Calculated properties

| Compound | Theory | Remark | Result |
|---|---|---|---|
| BaO(100) on an As2Te3(001) substrate, coincidence cell 2 | r2SCAN+rVV10 | - | work of separation (WoS) 0.574 J/m2; shortest nearest-neighbor distance across the interface 1.78 Å; potential step due to the interface dipole -2.00 eV |
| HfSe2/MoSe2 van der Waals heterostructure | r2SCAN+rVV10 | - | interface binding energy 15.4 meV/Å^2; van der Waals gap 3.53 Å; interface dipole barrier 0.0369 eV |
| Pt3Be on amorphous HfSiO4 | r2SCAN with HSE06 band edges | a learned potential made the glass; doubtful | barrier height ΦBp 3.56 eV |
| Fm-3m NaF(100) on Fm-3m CaF2(111) | r2SCAN+rVV10 with HSE06 band edges | - | valence band offset ΔEv (positive if lower in CaF2) 0.198 eV; conduction band offset ΔEc (positive if lower in CaF2) -0.459 eV |
| P41212 SiO2(100) on R3m GeTe(11-20) | r2SCAN+rVV10 with HSE06 band edges | - | valence band offset ΔEv (positive if lower in GeTe) -4.16 eV; conduction band offset ΔEc (positive if lower in GeTe) 2.69 eV |
| Pnma Co2Si(001) on Fm-3m MgS(100) | r2SCAN+rVV10 | this method failed a lab check: work of separation | work of separation (WoS) 1.05 J/m2 |
| La0.5Bi0.5LuO3/KTa0.5Sb0.5O3 on SrZr0.5Sn0.5O3(001) | a dielectric-dependent hybrid with spin–orbit coupling | - | valence band offset ΔEv (positive if lower in KTa0.5Sb0.5O3) 1.05 eV; calculated band gap Eg of La0.5Bi0.5LuO3 3.90 eV; calculated band gap Eg of KTa0.5Sb0.5O3 4.33 eV |
| Ti3InN(111) on an AlN(10-10) substrate | r2SCAN+rVV10 | - | shortest nearest-neighbor distance across the interface 1.98 Å; potential step due to the interface dipole 1.03 eV |